Within r2SCAN+rVV10, atomic H adsorbed on hydroxylated β-Ga2O3(010), with 5.8 terminal OH and 5.8 bridging OH per nm² (adsorbate loading of 0.73 per nm²) (remark: a self-trapped state could be lower; the gap nearly closes, so it's sensitive to the cell and method) is found to have a net Bader charge on the adsorbate of 0.63 e, a vacuum level shift on adsorption of -0.75 eV and a magnitude of the adsorbate's Hirshfeld spin moment of 0.00 μB. Within HISS, interstitial-type O defect near the interface of an orthorhombic HfO₂(100) layer on non-crystalline SiO₂ (1.3 Å into the amorphous SiO2 from interface 1, bonded to 1 O + 1 Si at charge 0, bonded to 1 Hf + 1 Si at charge -2, Fermi level at the VBM of orthorhombic HfO2, against O2 molecules) (remark: one site in one model; not checked against measurements) is found to have a formation energy (charge 0) of 0.85 eV, a formation energy (charge -1) of 4.30 eV and a formation energy (charge -2) of 6.46 eV. Within DFT-HSE06, substitutional N on the O site next to an In vacancy in IGZO (InGaZnO₄) (space group P2/m, #10) (Ga and Zn ordered in rows, charge 0, spin 1, on the In site with 6 O at a mean 2.19 Å and the O site with 1 Ga and 3 In at a mean 2.15 Å, about C1 symmetry, nucleus: O with 2 Ga at 1.87 to 2.19 Å and 2 Zn at 1.95 to 1.97 Å, 3.06 Å from the atom with the most spin) is found to have a principal ¹⁷O hyperfine value (smallest in size) of -3.96 MHz, a principal ¹⁷O hyperfine value (middle in size) of -4.06 MHz, a principal ¹⁷O hyperfine value (largest in size) of -9.24 MHz and a core-polarization part of the isotropic ¹⁷O hyperfine coupling of 1.26 MHz. Within r2SCAN+rVV10, the reaction O-H* + TiCl4 → O-TiCl3* + HCl on methylated amorphous SiO2 (a model of SiOCH), with 2.8 Si-CH3 and 1.4 OH per nm² (1.45 nm² cell) (remark: one patch of a glass that a learned potential made; the slab may have a lower form) is found to have a H-Cl distance at the transition state (a bond that the reaction forms) of 1.49 Å, a Ti-O distance at the transition state (a bond that the reaction forms) of 1.92 Å, a O-H distance at the transition state (a bond that the reaction breaks) of 1.27 Å, a Ti-Cl distance at the transition state (a bond that the reaction breaks) of 2.70 Å, a lower bound on the transition state's imaginary frequency of 616 cm-1 and a zero-point correction to the transition-state energy (relative to the separated reactants) of -0.12 eV. P segregated at the Σ7 (321)[1̄11] symmetric tilt grain boundary in fcc Rh (lowest-energy interstitial site, one solute atom per 0.81 nm²) was studied in DFT-r2SCAN (remark: this method missed its lab check), where its segregation energy from a substitutional site in bulk Rh (negative if bound) equals -1.68 eV. Substitutional Y on the Al site in alpha-aluminum oxide (space group R3̄c, #167) (total spin moment of 1 μB in the +1 charge state and 0 μB in the 0 charge state) was studied in DFT-r2SCAN (remark: one charge would lose its carrier to a band; depends on the cell's size; from an extrapolated curve; such barriers missed their lab check, and real ones can be far lower), where its classical capture barrier from the configuration-coordinate curves (hole capture at charge 0) equals 0.16 eV and its Marcus capture barrier (hole capture at charge 0) equals 0.16 eV. Dicarbonyl(cyclopentadienyl)(ethyl)ruthenium adsorbed on a full inhibitor layer of acetylacetone (enol) (bound by Hacac + NH2* → C5H7O2* + NH3; 3.4 per nm²), less one molecule per cell, on amorphous Si3N4 with 4.3 NH2 and 4.3 NH per nm² (1.16 nm² cell) was studied in transition-state theory on optB88-vdW//r2SCAN+rVV10 (remark: not checked against measurements; one patch of a glass that a learned potential made; the slab has a lower form; with estimated vibrations), where its Arrhenius activation energy of molecular desorption (250 °C) equals 1.03 eV, its log10 of the rate constant of molecular desorption in s⁻¹ (150 °C) equals 5.7, its log10 of the rate constant of molecular desorption in s⁻¹ (250 °C) equals 8.0 and its log10 of the rate constant of molecular desorption in s⁻¹ (350 °C) equals 9.6. interstitial H in amorphous In-Ga-Zn oxide (In:Ga:Zn = 5:1:6) (mean over sites, Fermi level at the conduction band minimum, against ½H2) was studied in DFT-HSE06 (remark: a learned potential made the glass; not checked against measurements), where its formation energy (charge +1) equals -0.93 eV and its formation energy (charge -1, counting only the hydride at -1) equals 1.21 eV. Ni grown pseudomorphically on Mo(100) was studied in RPBE (remark: the same calculation in r2SCAN+rVV10 missed its lab check on wetting), where its energy per atom to add monolayer 1 from the unstrained bulk metal (negative if it wets) equals -0.44 eV, its energy per atom to add monolayer 2 from the unstrained bulk metal equals -0.09 eV, its energy per atom to add monolayer 3 from the unstrained bulk metal equals 0.36 eV, its change in surface energy from the first monolayer, against the bulk metal equals -0.70 J/m², its binding energy per atom of the first monolayer against free atoms (positive if bound) equals 4.57 eV and its energy per atom to bury the first monolayer under the substrate's top layer equals 0.77 eV. Within harmonic transition-state theory on optB88-vdW//rev-vdW-DF2, the reaction Pt(CH3)3(Cp)* + H* → Pt(CH3)3* + CpH* on Si-terminated PtSi(011) (axes b < a < c) (remark: the same calculation in rev-vdW-DF2 missed its lab check on barriers; the path may rise further; a much lower path may exist; only an estimate, as no saddle converged) is found to have a log10 of the forward rate constant in s⁻¹ (200 °C, per site at unit coverages) of -1.2, a log10 of the forward rate constant in s⁻¹ (300 °C, per site at unit coverages) of 1.0, a log10 of the forward rate constant in s⁻¹ (400 °C, per site at unit coverages) of 2.6 and a log10 of the backward rate constant in s⁻¹ (300 °C, per site at unit coverages) of -17.2. the gas-phase dissociative ionization e⁻ + ZnMe(NCO) → Zn(NCO) + CH3⁺ + 2 e⁻ was studied in r2SCAN-D4//ωB97X-D3(BJ) (remark: not checked against measurements), where its thermochemical threshold energy at 0 K equals 13.27 eV. ruthenium monosilicide (RuSi) (space group Pm3̄m, #221) (Ru-rich by 0.2 at.%) was studied in PBEsol + dilute-defect thermodynamics (remark: the same calculation in r2SCAN missed its lab check on diffusion in compounds; may depend on the cell's size), where its effective activation energy at 300 °C of diffusion by the Si antisite-vacancy pair, formation plus migration equals 8.77 eV.